DFT results

DFT-HSE06 predicts that CaLaMgO6Ta (space group Pc) has a computed bandgap energy of 5.94 eV.
r2SCANh gives YBi7Ge6O24 (space group R3) an enthalpy of formation of -1.75 eV atom⁻¹.
DFT-r2SCAN predicts that InSeY2 (space group P6_3/mmc) has an enthalpy of formation of -1.27 eV atom⁻¹.
DFT-r2SCAN gives Ga2GeSe (space group I-42d) a m*_DOS,e of 0.06 m₀, a m*_DOS,h of 2.12 m₀, a minimum energy separation to the next conduction band for states near the CBM of 0.91 eV, an effective electron mass m_n* in the direction of lowest mass of 0.06 m₀, a heaviest principal electron mass of 0.06 m₀ and an absolute CBM offset between spin channels of 0.00 eV.